DFT-r2SCAN predicts that Sc3P (Pnma) (wavelength: 633, thickness: 10) has a minimum plasma frequency over polarization directions of 1.03 eV, a 633 nm reflectivity of 50 %, a plasmonic FOM (−Re ε/Im ε) at 633 nm of 0.08, a lightness index L* of 73, a CIELAB a* of 3 and a b* color value (+ yellow, − blue) of 9.
DFT-r2SCAN predicts that Li2PtSi2 (R-3m) (wavelength: 633, thickness: 10) has a minimum plasma frequency over polarization directions of 3.45 eV, a 633 nm reflectivity of 55 %, a plasmonic FOM (−Re ε/Im ε) at 633 nm of 0.00, a lightness index L* of 77, a CIELAB a* of 2 and a b* color value (+ yellow, − blue) of 5.
DFT-r2SCAN gives Li₄Mg₂Pt₃Ge₃ (P3m1) a minimum plasma frequency over polarization directions of 5.87 eV, a solar absorptance α_s (flat surface) of 30 %, a plasmonic FOM (−Re ε/Im ε) at 633 nm of 2.59, a 633 nm reflectivity of 79 % and a visible light transmittance of a film 10 nm thick of 77 %.
r2SCAN+rVV10 predicts that BaRhH₂ (P4/mmm) (wavelength: 633, thickness: 10) has a minimum plasma frequency over polarization directions of 2.38 eV, a 633 nm reflectivity of 42 %, a plasmonic FOM (−Re ε/Im ε) at 633 nm of 0.00, a lightness index L* of 68, a CIELAB a* of 3 and a b* color value (+ yellow, − blue) of 7.
DFT-PBE predicts that ScCrC₂ (P6₃/mmc) (wavelength: 633, thickness: 10) has a minimum plasma frequency over polarization directions of 4.17 eV, a 633 nm reflectivity of 45 %, a plasmonic FOM (−Re ε/Im ε) at 633 nm of 0.18, a lightness index L* of 67, a CIELAB a* of 10 and a b* color value (+ yellow, − blue) of -6.
DFT-PBEsol predicts that Ba3PdGa5 (P-62m) (wavelength: 633, thickness: 10) has a minimum plasma frequency over polarization directions of 1.69 eV, a 633 nm reflectivity of 58 %, a plasmonic FOM (−Re ε/Im ε) at 633 nm of 0.67, a lightness index L* of 73, a CIELAB a* of 10 and a b* color value (+ yellow, − blue) of 8.
r2SCAN+rVV10 predicts that Ti₄O₅ (I4/m) has a minimum plasma frequency over polarization directions of 3.07 eV, a solar absorptance α_s (flat surface) of 25 %, a plasmonic FOM (−Re ε/Im ε) at 633 nm of 1.49, a 633 nm reflectivity of 78 %, an absolute reflectance anisotropy between polarizations at 633 nm of 4 points and a visible light transmittance of a film 10 nm thick of 44 %.
DFT-PBE predicts that Ca₂Pt₂Ge (Immm) (wavelength: 633, thickness: 10) has a minimum plasma frequency over polarization directions of 2.09 eV, a 633 nm reflectivity of 49 %, a plasmonic FOM (−Re ε/Im ε) at 633 nm of 0.00, a lightness index L* of 74, a CIELAB a* of -1 and a b* color value (+ yellow, − blue) of 8.
DFT-r2SCAN gives SrHf₃S₆ (C2/m) a minimum plasma frequency over polarization directions of 1.03 eV, a solar absorptance α_s (flat surface) of 63 %, a plasmonic FOM (−Re ε/Im ε) at 633 nm of 0.00, a 633 nm reflectivity of 9 %, a visible light transmittance of a film 10 nm thick of 92 % and an absolute reflectance anisotropy between polarizations at 633 nm of 15 points.
r2SCAN+rVV10 gives NaLiSn (P63/mmc) a minimum plasma frequency over polarization directions of 3.79 eV, a solar absorptance α_s (flat surface) of 42 %, a plasmonic FOM (−Re ε/Im ε) at 1064 nm of 1.83, a 1064 nm reflectivity of 72 %, a visible light transmittance of a film 10 nm thick of 80 % and an absolute reflectance anisotropy between polarizations at 1064 nm of 37 points.
DFT-r2SCAN predicts that SrBi (Pm3̄m) (wavelength: 633, thickness: 10) has a minimum plasma frequency over polarization directions of 6.15 eV, a first plasmon energy of 10.55 eV, a width of the transparency window above the lowest plasmon of 0.06 eV, a 633 nm reflectivity of 62 %, a plasmonic FOM (−Re ε/Im ε) at 633 nm of 1.37 and a lightness index L* of 71.
DFT-r2SCAN predicts that TlNb₃S₆ (P6̄2m) has a minimum plasma frequency over polarization directions of 0.23 eV, a solar absorptance α_s (flat surface) of 71 %, a visible light transmittance of a film 200 nm thick of 14 %, an ω_p,mid/ω_p,max (principal values) of 1, a 555 nm reflectivity of 30 % and a plasmonic FOM (−Re ε/Im ε) at 555 nm of 0.00.
r2SCAN+rVV10 gives Pt₂GaAl₃ (Pn3̄m) a minimum plasma frequency over polarization directions of 7.98 eV, a solar absorptance α_s (flat surface) of 19 % and a spectrally averaged (400–700 nm) volume-normalised absorption of a small nanosphere in water of 41.7 μm² per μm³.
DFT-r2SCAN gives Tc3B4C (P-6m2) (wavelength: 633, thickness: 10) a minimum plasma frequency over polarization directions of 4.39 eV, a 633 nm reflectivity of 44 %, a plasmonic FOM (−Re ε/Im ε) at 633 nm of 0.00, a lightness index L* of 74, a CIELAB a* of -3 and a b* color value (+ yellow, − blue) of -4.
DFT-PBEsol predicts that HfIrSn₄ (P4/nbm) (wavelength: 633, thickness: 10) has a minimum plasma frequency over polarization directions of 3.09 eV, an ω_p,mid/ω_p,max (principal values) of 0.71, a 633 nm reflectivity of 51 %, a plasmonic FOM (−Re ε/Im ε) at 633 nm of 0.00, a lightness index L* of 77 and a CIELAB a* of 2.
r2SCAN+rVV10 predicts that LiZrSe2 (P-3m1) has a minimum plasma frequency over polarization directions of 1.79 eV, a solar absorptance α_s (flat surface) of 61 %, a plasmonic FOM (−Re ε/Im ε) at 633 nm of 0.00 and a 633 nm reflectivity of 23 %.